According to r2SCAN meta-GGA, Mo3CsS3 (space group P63/m) has an enthalpy of formation of -0.98 eV per atom. According to r2SCAN+U, CaMn3O13P3 (space group P21/m) has a root mean square displacement (RMSD) of P along the crystallographic a axis at 298 K of 0.101 angstrom, a root-mean-square displacement of phosphorus atoms along b at 298 K of 0.066 angstrom, a u_rms of P along c at 298 K of 0.072 angstrom, a root mean square displacement (RMSD) of O along the crystallographic a axis at 298 K of 0.121 angstrom, a root-mean-square displacement of oxygen atoms along b at 298 K of 0.092 angstrom and a u_rms of O along c at 298 K of 0.103 angstrom. At the r2SCAN+rVV10 level, sodium tetrahydroxyborate (NaB(OH)4) (space group P21/c) (remark: without LO-TO splitting) shows a highest-frequency Γ mode without LO–TO splitting of 3783 1/cm. At the r2SCAN + SOC level, holes in the valence band of Cd5B3O9F (space group Cm) (remark: The holes are so heavy that they may hop rather than move in bands, which the calculation assumes) shows a Seebeck coefficient at 600 K and a carrier concentration of 1e+18 cm⁻³ of 823 uV/K, a Seebeck coefficient at 600 K and a carrier concentration of 1e+19 cm⁻³ of 624 uV/K, a Seebeck coefficient at 600 K and a carrier concentration of 1e+20 cm⁻³ of 426 uV/K and a Seebeck coefficient at 600 K and a carrier concentration of 1e+21 cm⁻³ of 227 uV/K. According to r2SCAN meta-GGA, ordered Ga0.5Al0.5N (space group Pmc21) has an a-axis CTE at 300 K of 3.4 10⁻⁶/K, an axial thermal expansivity (1/b)(db/dT) at 300 K of 3.6 10⁻⁶/K and a linear thermal expansion coefficient along the c axis at 300 K of 3.2 10⁻⁶/K. At the r2SCAN meta-GGA level, the Hf 4f core level of Hf3Ge2 (space group P4/mbm) (reference: hafnium, in space group 194) shows a core-electron binding energy (CEBE) measured from the Fermi level of 14.11 eV, a core-level shift of -0.09 eV, an initial-state BE shift of -0.13 eV and a final-state part of the XPS binding energy shift of 0.04 eV. At the r2SCAN+U+rVV10 level, VHg3S2F6 (space group C2/m) shows an average frequency weighted by the Hg partial VDOS of 76 1/cm, an average frequency weighted by the V partial VDOS of 351 1/cm, an average frequency weighted by the S partial VDOS of 293 1/cm and an average frequency weighted by the F partial VDOS of 280 1/cm. At the r2SCAN meta-GGA level, cubic perovskite cesium cadmium fluoride shows a specific isochoric heat capacity cv at T = 298 K of 0.382 kJ/(kg K). According to r2SCAN + SOC, electrons in C4H6ClLiN2 (space group Pca21) (remark: The electrons are so heavy that they may hop rather than move in bands, which the calculation assumes) has a Seebeck coefficient at 900 K and a carrier concentration of 1e+18 cm⁻³ of -782 uV/K, a Seebeck coefficient at 900 K and a carrier concentration of 1e+19 cm⁻³ of -584 uV/K, a Seebeck coefficient at 900 K and a carrier concentration of 1e+20 cm⁻³ of -386 uV/K and a Seebeck coefficient at 900 K and a carrier concentration of 1e+21 cm⁻³ of -193 uV/K. According to r2SCAN+rVV10, beta-TeO2 (space group Pbca) (at 300 K) has a phonon frequency below which 50% of the heat is carried for a grain size of 100 nm of 52 1/cm and a phonon frequency below which 90% of the heat is carried for a grain size of 100 nm of 263 1/cm. At the r2SCAN + SOC level, electrons as charge carriers in fluoro-tremolite Mg5Ca2Si8O22F2 shows a Seebeck coefficient at 300 K and a carrier concentration of 1e+18 cm⁻³ of -399 uV/K, a Seebeck coefficient at 300 K and a carrier concentration of 1e+19 cm⁻³ of -208 uV/K and a Seebeck coefficient at 300 K and a carrier concentration of 1e+20 cm⁻³ of -64 uV/K. At the r2SCAN + SOC level, electrons as charge carriers in ZrCoCuS4 (space group Imma) (remark: The undoped crystal's own electrons and holes change the coefficient by 10 μV/K or more up to 10¹⁸ per cm³ at 300 K, up to 10²⁰ at 600 K and up to 10²⁰ at 900 K, and the second set's often at heavier doping and lower temperature too. Those values hang on the gap, and on giving electrons and holes the same relaxation time. r2SCAN usually makes a gap too narrow) shows a Seebeck coefficient at 300 K and a carrier concentration of 1e+18 cm⁻³ of -536 uV/K, a Seebeck coefficient at 300 K and a carrier concentration of 1e+19 cm⁻³ of -381 uV/K, a Seebeck coefficient at 300 K and a carrier concentration of 1e+20 cm⁻³ of -196 uV/K and a Seebeck coefficient at 300 K and a carrier concentration of 1e+21 cm⁻³ of -75 uV/K. According to HSE06 + SOC, ZrIn3Y3Se8 (space group R-3m) has an equilibrium electron-hole pair density of the undoped crystal at 300 K of 1e+15 cm^-3, an equilibrium electron-hole pair density of the undoped crystal at 600 K of 3e+17 cm^-3 and an equilibrium electron-hole pair density of the undoped crystal at 900 K of 2.6e+18 cm^-3. According to r2SCAN meta-GGA, Ba3P2Se4O4 (space group P-1) (for T = 300 K) has a cubic anharmonic force as a percentage of the harmonic force at classical thermal displacements of 15, a four-phonon share of heat-carrying phonon scattering in per cent of 17 and a coherences' conductivity κC as a percentage of total lattice thermal conductivity of 46. According to r2SCAN+rVV10, BeTl2Br4 (space group P21/m) has a vib. free energy (50 K) of 21 meV per atom, a vib. free energy (100 K) of 11 meV per atom, a vib. free energy (200 K) of -23 meV per atom, a vib. free energy (298 K) of -69 meV per atom, a vib. free energy (600 K) of -251 meV per atom and a vib. free energy (1000 K) of -552 meV per atom. At the r2SCAN meta-GGA level, IrPdF6 (space group R-3) shows an Ir–F nearest-neighbor distance of 1.94 angstrom and a Pd–F nearest-neighbor distance of 2.18 angstrom. At the r2SCAN+U level, Ge2V2O7 (space group C2/c) (at 300 K) shows a phonon frequency below which 50% of the heat is carried for a grain size of 100 nm of 69 1/cm and a phonon frequency below which 90% of the heat is carried for a grain size of 100 nm of 254 1/cm. According to r2SCAN meta-GGA, CdBeSi2P4 (space group I-4) (for T = 600 K) has a phonon frequency at which cumulative κ_lat reaches 50% of the total of 55 1/cm and a phonon frequency at which cumulative κ_lat reaches 90% of the total of 194 1/cm. According to HSE06 + SOC, holes in the valence band of antimony sulfobromide (SbSBr) (space group Pnma) has a maximum S²σ/τ at 300 K for abs(S) ≥ 100 μV/K of 8.6 ×10¹⁰ W/(m K² s). At the r2SCAN+U level, norbergite-type Fe3BO6 (remark: without LO-TO splitting) shows a highest-frequency Γ mode without LO–TO splitting of 1009 1/cm. According to r2SCAN+rVV10, WMo3Te2Se2S4 (space group P3m1) has an enthalpy of formation of -0.69 eV per atom. According to r2SCAN+rVV10, CaLaPS (space group R3m) (at 300 K) has a cubic anharmonic force as a percentage of the harmonic force at classical thermal displacements of 16, a four-phonon share of heat-carrying phonon scattering in per cent of 7 and a coherences' conductivity κC as a percentage of total lattice thermal conductivity of 1. According to r2SCAN + SOC, electrons as charge carriers in CuBiP2Se6 (space group R-3) (remark: The undoped crystal's own electrons and holes change the coefficient by 10 μV/K or more up to 10¹⁸ per cm³ at 900 K, and the second set's often at heavier doping and lower temperature too. Those values hang on the gap, and on giving electrons and holes the same relaxation time. r2SCAN usually makes a gap too narrow. HSE06 gives these bands a gap of 1.61 eV) has a maximum power factor divided by relaxation time at 300 K of 8.2 ×10¹⁰ W/(m K² s), a maximum power factor divided by relaxation time at 600 K of 16 ×10¹⁰ W/(m K² s) and a maximum power factor divided by relaxation time at 900 K of 18 ×10¹⁰ W/(m K² s). At the r2SCAN meta-GGA level, Ba2Sb2O7 (space group Imma) shows a specific isochoric heat capacity cv at T = 298 K of 0.346 kJ/(kg K). According to r2SCAN meta-GGA, TiAl3-type Pd3V (for T = 300 K) has a cubic anharmonic force as a percentage of the harmonic force at classical thermal displacements of 16, a four-phonon share of heat-carrying phonon scattering in per cent of 7 and a coherences' conductivity κC as a percentage of total lattice thermal conductivity of 2. According to HSE06 + SOC, electrons as charge carriers in NbLuSr2O6 double perovskite has a Seebeck coefficient at 600 K and a carrier concentration of 1e+18 cm⁻³ of -698 uV/K, a Seebeck coefficient at 600 K and a carrier concentration of 1e+19 cm⁻³ of -501 uV/K, a Seebeck coefficient at 600 K and a carrier concentration of 1e+20 cm⁻³ of -315 uV/K and a Seebeck coefficient at 600 K and a carrier concentration of 1e+21 cm⁻³ of -152 uV/K. At the HSE06 + SOC level, electrons in Aurivillius-phase SrBi2Ta2O9 (space group Cmc21) shows a Seebeck coefficient at 600 K and a carrier concentration of 1e+18 cm⁻³ of -569 uV/K, a Seebeck coefficient at 600 K and a carrier concentration of 1e+19 cm⁻³ of -372 uV/K, a Seebeck coefficient at 600 K and a carrier concentration of 1e+20 cm⁻³ of -186 uV/K and a Seebeck coefficient at 600 K and a carrier concentration of 1e+21 cm⁻³ of -63 uV/K. At the HSE06 hybrid DFT level, NiBiSbO6 (space group P42nm) shows a high-frequency relative permittivity of 4.97, a n of 2.23, a linear birefringence of 0.112, a sub-bandgap reflectance of 0.145 and a clamped-ion polarisability of 14.5 Å³ per formula unit. At the r2SCAN + SOC level, holes in the valence band of magnesium hexafluorostannate (MgSnF6) (space group R-3) (remark: The holes are so heavy that they may hop rather than move in bands, which the calculation assumes) shows a Seebeck coefficient at 300 K and a carrier concentration of 1e+18 cm⁻³ of 859 uV/K, a Seebeck coefficient at 300 K and a carrier concentration of 1e+19 cm⁻³ of 661 uV/K, a Seebeck coefficient at 300 K and a carrier concentration of 1e+20 cm⁻³ of 462 uV/K and a Seebeck coefficient at 300 K and a carrier concentration of 1e+21 cm⁻³ of 266 uV/K. According to r2SCAN meta-GGA, Ba3Ge6O9N4 (space group P3) (for T = 300 K) has a κph ∥ a of 1.8 W/m·K, a lattice contribution to the b-axis thermal conductivity of 1.8 W/m·K and a phonon thermal conductivity parallel to c of 1.3 W/m·K. According to r2SCAN meta-GGA, BiBa2O4 (space group I4/mmm) has a Bi–O nearest-neighbor distance of 2.18 angstrom and a Ba–O nearest-neighbor distance of 2.52 angstrom. According to HSE06 + SOC, holes in the valence band of rock-salt potassium bromide (space group Fm-3m) has a Seebeck coefficient at 900 K and a carrier concentration of 1e+18 cm⁻³ of 803 uV/K, a Seebeck coefficient at 900 K and a carrier concentration of 1e+19 cm⁻³ of 604 uV/K, a Seebeck coefficient at 900 K and a carrier concentration of 1e+20 cm⁻³ of 407 uV/K and a Seebeck coefficient at 900 K and a carrier concentration of 1e+21 cm⁻³ of 217 uV/K.